DFT results

Compound, Symmetry, System, Functional, Remark, Result
CuInSiS4, I-4, -, r2SCAN, -, electronic permittivity by r2SCAN 6.22
Ca2Pt8Si, Amm2, -, r2SCAN, -, magnetic moment 0.0 μB per atom
Zr₆ZnTe₂ (101̄0), "P6̄2m, hexagonal", -, r2SCAN, -, surface energy 1.3 J/m²
LaAsS, Pnma, -, r2SCAN, -, "mean linear thermal expansion at 300 K in the full quasi-harmonic approximation by r2SCAN 11.5 10⁻⁶/K; share of the positive part of the expansion at 300 K that modes with a negative Grüneisen parameter cancel, by r2SCAN 0.00 %"
Y₇Mn₈SbTe₈O₄₈, "P1̄, triclinic", -, r2SCAN+U, -, density 5.50 g/cm³; energy above competing phases 22 meV/atom
Ho₃Fe₂Ni₇, "R3̄m, rhombohedral", -, r2SCAN, 4f levels left out, calculated band gap 0.0 eV
NiRhSn₄, "I422, tetragonal", -, the RPA on formation and cohesion (on r2SCAN's orbitals), -, cohesive energy by the RPA 4.18 eV per atom
Ti₃CrCo₂, "Cmmm, orthorhombic", -, r2SCAN, -, magnetic moment 0.4 μB per atom
LiAg₇Ge₄Se₄S₈, "P1, triclinic", -, r2SCANh, -, calculated band gap 1.7 eV
CaCd₂Se₂S, "Cmc2₁, orthorhombic", -, r2SCAN+rVV10, -, shear modulus 9 GPa; Young's modulus 26 GPa
Sc₁₆MnCu₃₂Ga₁₅, "Im3̄m, cubic", -, r2SCAN, -, formation energy -0.4 eV per atom
pilsenite (Bi₄Te₃), -, (101̄7) surface plane, r2SCAN+rVV10, -, work function 4.2 eV